HISS run on near-interface Si dangling bond (three O neighbours) with an extra F, SiO₂ on Si(110) model 2, 3.5 Å deep in a-SiO₂, measured from interface 1 (remark: one site in one model; shallow levels aren't counted; a lower structure may be missing) finished: stable charge state throughout the Si band gap = 0.00 e
r2SCAN meta-GGA run on Si dangling bond with N, N, O back bonds plus an extra NH₂, near the interface of Si₄O₅N₂ and Si(001), 4.1 Å deep in a-Si₄O₅N₂, measured from interface 1 (remark: one site in one model; shallow levels aren't counted; a lower structure may be missing; the passivant also bonds to other atoms) finished: stable charge state throughout the Si band gap = 0.00 e
HISS run on a Si dangling bond (backed by three Si) with added H near the interface of HfSiO4 on Si(001), 0.7 Å into the Si from interface 1, the upper (001) face of Si against HfSiO4 (remark: one site in one model; shallow levels aren't counted; a lower structure may be missing) finished: stable charge state throughout the Si band gap = 0.00 e